First-principles data

According to r2SCAN+rVV10, Pbca HfO2(010) on Pca21 ZrO2(100) has a work of separation of 3.61 J/m², a shortest distance across of 2.03 Å and an interface dipole of -0.14 eV.
At the r2SCAN+rVV10 level, the Y2BiO2(101)/Ni2Si(100) interface shows a work of separation of 1.86 J/m², a shortest distance across of 1.98 Å and a contact potential of -1.14 eV.
At the r2SCAN+rVV10 level, P63/mmc BN(0001) on Pmc21 InGaN2(010) [wurtzite (10-10)] shows a work of separation of 0.55 J/m², a shortest distance across of 1.69 Å and an interface dipole of 0.00 eV.
At the r2SCAN+rVV10 with HSE06 band edges level, a Cr(110) contact to ML SnSe2 (remark: the sheet didn't stay whole; this method failed a lab check: a barrier's change between two contacts, against spectra) shows an electron barrier of 0.526 eV and a hole barrier of 0.909 eV.
At the r2SCAN+rVV10 with HSE06 band edges level, Cr(110) on Si3N4(10−10) (β-silicon nitride structure) shows an electron barrier of 3.27 eV.
According to r2SCAN with HSE06 band edges, crystalline W3TaC4 on amorphous ZrO2 with 4.5 O/nm² between them (remark: a learned potential made the glass; doubtful) has a hole barrier of 3.854 eV.
According to r2SCAN+rVV10, the Pd4S(001)/HfO2(010) [Pbca] interface has a shortest distance across of 2.05 Å and an interface dipole of -0.06 eV.
At the r2SCAN with HSE06 band edges level, Ta2Si/Si(001), with segregated C (remark: this method failed its lab check) shows an electron barrier of 0.29 eV and a hole barrier of 0.83 eV.
According to r2SCAN+rVV10 with HSE06 band edges, cubic CdS(100) on top of GaAs(100), fit 2 has a valence offset (film less substrate) of -1.19 eV.
According to r2SCAN with hybrid band edges, the Si–a-Y0.6Zr0.4O1.7 interface (remark: a learned potential made the glass; this method failed its lab check) has an electron barrier of 1.809 eV and a hole barrier of 2.905 eV.
At the r2SCAN+rVV10 level, the TiPtSn(110)/SiGe(110) interface shows a work of separation of 2.39 J/m², a shortest distance across of 2.44 Å and an interface dipole of -0.70 eV.
At the r2SCAN+rVV10 level, the BaO2(110)/SrAs(10-10) interface shows a work of separation of 0.78 J/m², a shortest distance across of 2.49 Å and an interface dipole of -1.78 eV.
According to r2SCAN+rVV10, the Si3Ge(112) [diamond structure (110)]/cubic CdSe(110) interface has a work of separation of 1.21 J/m², a shortest distance across of 2.32 Å and an interface dipole of 0.75 eV.
At the r2SCAN+rVV10 with HSE06 band edges level, PtO2(010) on top of HfSiO4(101) shows a valence offset (film less substrate) of 1.79 eV and a conduction offset (film less substrate) of -3.39 eV.
According to dielectric-dependent PBE0, the InP–a-TiO2 interface (remark: a learned potential made the glass; this method failed its lab check) has a calculated insulator gap of 4.661 eV.
According to r2SCAN+rVV10 with HSE06 band edges, KLaS2(10-14) on top of Y3Al5O12(100) has a valence offset (film less substrate) of 1.55 eV and a conduction offset (film less substrate) of -1.25 eV.